Simulation summary

AuAsTe in #2, neutral interstitial As, 30-atom supercell, referenced to the pure elements by HSE06 (remark: doubtful: it includes the strain energy of another functional's geometry) → formation energy 1.31 eV
AlGa6N3P4 in #160, neutral Al-on-Ga antisite defect (site 2 of 6), 42-atom supercell, referenced to the pure elements by PBEsol (remark: doubtful: it includes the strain energy of another functional's geometry) → formation energy -0.28 eV
RhMnHf2 in #123, neutral Mn-on-Rh antisite defect, 32-atom supercell, referenced to the pure elements by HSE06 (remark: doubtful: it includes the strain energy of another functional's geometry) → formation energy 3.51 eV
Pd2Te3 in #166, neutral Pd vacancy, Te-rich case, periodic cell with 35 atoms by PET-OMat-S (machine-learned potential) → formation energy 0.06 eV
Ti6NbZrSi8 in #10, neutral Si vacancy (next to 1 Nb, 4 Si, 5 Ti and 2 Zr), 32-atom supercell, referenced to the pure elements by r2SCAN → formation energy 1.73 eV
Sn2CuPd5 in #55, neutral Cu vacancy, 32-atom supercell, referenced to the pure elements by PET-OMAD-S (machine-learned potential) → formation energy 0.74 eV
lutetium fluoride in #221, neutral H interstitial, Lu-rich case, periodic cell with 32 atoms by HSE06 → formation energy 2.30 eV
LiFeW2O8 in C2/c, neutral O vacancy (site 3 of 4), 48-atom cell, from the pure elements by r2SCAN (remark: not the ground state) → formation energy 3.94 eV